Calculated properties

the gas-phase dissociative ionization e⁻ + Li(MeCp) → Li + MeCp⁺ + 2 e⁻ by B2GP-PLYP-D3(BJ)//ωB97X-D3(BJ) (remark: not checked against measurements; a ground state's spin is unsure) -> thermochemical threshold energy at 0 K 11.37 eV
gas-phase DI process e⁻ + HfCl₂(NH₃) → 2e⁻ + HfCl₂⁺ + NH₃ by ωB97M-V//ωB97X-D3(BJ) (remark: not checked against measurements; spin-contaminated) -> thermochemical threshold energy at 0 K 8.42 eV
gas-phase ion-pair formation e⁻ + AlCl(NEtMe) → Al(NEtMe)⁺ + Cl⁻ + e⁻ by B2GP-PLYP-D3(BJ)//ωB97X-D3(BJ) (remark: not checked against measurements) -> thermochemical threshold energy at 0 K 7.52 eV
the gas-phase dissociative electron attachment e⁻ + V(NMe2)2 → V(NMe2)⁻ + NMe2 by r²SCAN-D4//ωB97X-D3(BJ) (remark: not checked against measurements) -> thermochemical threshold energy at 0 K 2.74 eV
gas-phase dissociative ionization e⁻ + TiMeF → TiMe⁺ + F + 2 e⁻ by B2GP-PLYP-D3(BJ)//ωB97X-D3(BJ) (remark: not checked against measurements) -> thermochemical threshold energy at 0 K 12.73 eV
the gas-phase dissociative ionization e⁻ + ZrOBr2 → ZrBr2⁺ + O + 2 e⁻ by PBE0-D3(BJ)//ωB97X-D3(BJ) (remark: not checked against measurements) -> thermochemical threshold energy at 0 K 14.51 eV
gas-phase ion-pair formation e⁻ + Mg(EtCp)2 → Mg(EtCp)⁺ + EtCp⁻ + e⁻ by ωB97M-V//ωB97X-D3(BJ) (remark: not checked against measurements) -> thermochemical threshold energy at 0 K 8.13 eV
gas-phase dissociative electron attachment e⁻ + Ti(SiMe3)Cl3 → TiCl3 + SiMe3⁻ by PBE0-D3(BJ)//ωB97X-D3(BJ) (remark: not checked against measurements) -> thermochemical threshold energy at 0 K 1.11 eV
gas-phase dissociative electron attachment e⁻ + TeHPh → TePh⁻ + H by CCSD(T)//ωB97X-D3(BJ) (remark: not checked against measurements) -> thermochemical threshold energy at 0 K 0.54 eV
gas-phase dissociative ionization e⁻ + Nb(NtBu)(OH)2 → Nb(OH)2 + NtBu⁺ (rearranged) + 2 e⁻ by r²SCAN-D4//ωB97X-D3(BJ) (remark: not checked against measurements) -> thermochemical threshold energy at 0 K 10.97 eV
gas-phase DI process e⁻ + GaCl₂(OH) → 2e⁻ + GaCl₂⁺ + OH by PBE0-D3(BJ)//ωB97X-D3(BJ) (remark: not checked against measurements) -> thermochemical threshold energy at 0 K 12.24 eV
fragmentation of an isolated Co(CO)₂(NO)(N₂) molecule into Co(CO)(NO)(N₂)⁻ and CO upon electron attachment by PBE0-D3(BJ)//ωB97X-D3(BJ) (remark: not checked against measurements; the double hybrid and the other functionals disagree) -> thermochemical threshold energy at 0 K -0.12 eV
gas-phase ion-pair formation e⁻ + GaMe(OMe) → GaMe⁺ + OCH3⁻ + e⁻ by r²SCAN-D4//ωB97X-D3(BJ) (remark: not checked against measurements) -> thermochemical threshold energy at 0 K 8.69 eV
gas-phase DI channel e⁻ + VO(OH)₂ → 2e⁻ + V(OH)₂⁺ + O by ωB97M-V//ωB97X-D3(BJ) (remark: not checked against measurements; unsure, as CCSD(T) disagrees) -> thermochemical threshold energy at 0 K 13.32 eV
gas-phase dissociative electron attachment e⁻ + ScCp3 → ScCp2 + Cp⁻ by r²SCAN-D4//ωB97X-D3(BJ) (remark: not checked against measurements) -> thermochemical threshold energy at 0 K 1.24 eV
gas-phase dissociative ionization e⁻ + SnCpMe3 → SnCpMe2⁺ + CH3 + 2 e⁻ by ωB97M-V//ωB97X-D3(BJ) (remark: not checked against measurements) -> thermochemical threshold energy at 0 K 8.83 eV
the gas-phase dissociative ionization e⁻ + Sn(O)H → SnH + O⁺ + 2 e⁻ by ωB97M-V//ωB97X-D3(BJ) (remark: not checked against measurements) -> thermochemical threshold energy at 0 K 17.31 eV
dissociative electron capture by gaseous LuI₃ to give LuI₂⁻ and atomic iodine by B2GP-PLYP-D3(BJ)//ωB97X-D3(BJ) (remark: not checked against measurements) -> thermochemical threshold energy at 0 K 1.94 eV
gas-phase dissociative electron attachment e⁻ + SiCl3(StBu) → SiCl3⁻ + StBu by ωB97M-V//ωB97X-D3(BJ) (remark: not checked against measurements) -> thermochemical threshold energy at 0 K 0.77 eV
reaction CHF=CH(g) + e⁻ → CHFC⁺(g) + H(g) + 2e⁻, parent molecule: 2-fluorovinyl radical by r²SCAN-D4//ωB97X-D3(BJ) (remark: not checked against measurements) -> thermochemical threshold energy at 0 K 15.14 eV
gas-phase dissociative ionization e⁻ + NiCl2(NMe3) → NiCl(NMe3) + Cl⁺ + 2 e⁻ by r²SCAN-D4//ωB97X-D3(BJ) (remark: not checked against measurements) -> thermochemical threshold energy at 0 K 16.72 eV
gas-phase electron-impact dissociative ionization Ge(SH)₂ + e⁻ → SH⁺ + Ge(SH) + 2e⁻ by B2GP-PLYP-D3(BJ)//ωB97X-D3(BJ) (remark: not checked against measurements) -> thermochemical threshold energy at 0 K 13.56 eV
the gas-phase dissociative ionization e⁻ + Rh(O)H → RhO⁺ + H + 2 e⁻ by ωB97M-V//ωB97X-D3(BJ) (remark: not checked against measurements) -> thermochemical threshold energy at 0 K 11.05 eV
gas-phase ion-pair dissociation e⁻ + RuCl₂Br₂ → RuCl₂Br⁺ + Br⁻ + e⁻ by PBE0-D3(BJ)//ωB97X-D3(BJ) (remark: not checked against measurements; a ground state's spin is unsure) -> thermochemical threshold energy at 0 K 8.05 eV
dissociative electron capture by gaseous WH₂F to give WH₂⁻ and atomic fluorine by CCSD(T)//ωB97X-D3(BJ) (remark: not checked against measurements) -> thermochemical threshold energy at 0 K 4.99 eV
the gas-phase dissociative electron attachment e⁻ + W(CO)2(NO) → W(CO)(NO)⁻ + CO by ωB97M-V//ωB97X-D3(BJ) (remark: not checked against measurements; spin-contaminated) -> thermochemical threshold energy at 0 K 0.04 eV
gas-phase dissociative ionization e⁻ + SiMe3(OH) → SiMe3⁺ + OH + 2 e⁻ by PBE0-D3(BJ)//ωB97X-D3(BJ) (remark: not checked against measurements) -> thermochemical threshold energy at 0 K 11.58 eV
gas-phase dissociative ionization e⁻ + GeCl3(NEt2) → GeCl3⁺ + NEt2 + 2 e⁻ by PBE0-D3(BJ)//ωB97X-D3(BJ) (remark: not checked against measurements) -> thermochemical threshold energy at 0 K 11.41 eV
dissociative electron attachment to gas-phase SnOI₂ yielding I⁻ and SnOI by r²SCAN-D4//ωB97X-D3(BJ) (remark: not checked against measurements) -> thermochemical threshold energy at 0 K -1.18 eV
gas-phase ion-pair dissociation e⁻ + NbO(OH)₃ → Nb(OH)₃⁺ + O⁻ + e⁻ by PBE0-D3(BJ)//ωB97X-D3(BJ) (remark: not checked against measurements) -> thermochemical threshold energy at 0 K 12.62 eV
the gas-phase dissociative electron attachment e⁻ + MoO2Cl(OH) → MoOCl(OH)⁻ + O by B2GP-PLYP-D3(BJ)//ωB97X-D3(BJ) (remark: not checked against measurements) -> thermochemical threshold energy at 0 K 4.96 eV
the gas-phase ion-pair formation e⁻ + GaCl3(C2H4) → GaCl2(C2H4)⁺ + Cl⁻ + e⁻ by B2GP-PLYP-D3(BJ)//ωB97X-D3(BJ) (remark: not checked against measurements) -> thermochemical threshold energy at 0 K 7.69 eV